| Crystal | Symmetry | Case | Theory | Remark | CBM depth below vacuum [eV] |
|---|---|---|---|---|---|
| Mn2SiO4 | Pnma | (100) surface, ending in Mn over 2 O, from the bulk band edges | r2SCAN+U | - | 1.96 |
| molysite (FeCl3) | #148 | (10-14) face, outermost layer FeCl2, subsurface Cl, from the bulk band edges | hybrid DFT (HSE06) | - | 6.18 |
| ZnPt3O6(001) surface | #65 | outermost layer a half layer of Pt2O2, subsurface ZnPtO4, from the bulk band edges | hybrid DFT (HSE06) | - | 5.13 |
| MgCdGe2P4(101) surface | #82 | outermost layer a half layer of P, subsurface Mg, from the bulk band edges | hybrid DFT (HSE06) | - | 2.99 |
| Lu6Ge4O17(10-1) surface | #13 | outermost layer O, subsurface Ge and Lu, from the bulk band edges | DFT (r2SCAN) | - | 2.89 |
| Mg3NF3 | Pm-3m | (210) surface, ending in half a plane of MgF2 over Mg2NF, from the bulk band edges | hybrid DFT (HSE06) | - | 1.04 |
| GeSi3(101) surface | #115 | outermost layer a half layer of Si, subsurface GeSi, from the bulk band edges | hybrid DFT (HSE06) | - | 4.51 |
| BaCuSi4O10(001) surface | #130 | outermost layer a half layer of Ba, subsurface CuO4, from the bulk band edges | DFT (r2SCAN) | - | 1.69 |
| Cu2Ga2Se3S | C2 | (110) surface, ending in Se over Ga, from the bulk band edges | hybrid DFT (HSE06) | - | 4.14 |
| NaNdO2(100) surface | #141 | outermost layer NaNdO2, subsurface NaNdO2, from the bulk band edges | hybrid DFT (HSE06) | 4f levels left out | 0.24 |
| Ba4Mg(CN2)4F2 | P21/c | (010) surface, ending in half a plane of N over 2 Ba, from the bulk band edges | DFT (r2SCAN) | - | 0.62 |
| BiMoO4F(11-1) surface | #12 | outermost layer O, subsurface Mo, O and 2 O, from the bulk band edges | DFT (r2SCAN) | - | 4.82 |